MgSc7 (space group P-6m2, hexagonal)
functional: DFT (LDA)
density of states within about 0.4 eV of the Fermi energy: 1.654 states/eV per atom

1T-titanium(IV) selenide, neutral Se vacancy (V(Se)), under -3.6% of biaxial strain in the (0001) plane, 27-atom cell
functional: r2SCAN+rVV10
density of states within about 0.4 eV of the Fermi energy: 0.398 states/eV per atom